DFT results

With r2SCAN with semicore states, we obtain for an In atom (bonded to 5 O at 2.07 to 2.17 Å) in non-crystalline InGaZnO$_4$ formed by cooling at 3 kelvin per picosecond (quenched structure 7, no defects) (remark: such values missed their lab check, which had only other elements; a learned potential made the glass) a quadrupole coupling C_Q of ¹¹⁵In of -153 MHz.